Computed values

formula; system; method; remark; tilt of the tails from the surface normal [degrees]
bare Cu(111) surface; ordered monolayer of the phosphonic acid C12H27O3P (R-PO(OH)2 → RPO3* + H2, R = dodecyl), surface density 3.64 molecules per nm², 1 in each cell; rev-vdW-DF2; "this kind of calculation missed its lab check; such tilts were far too large"; 49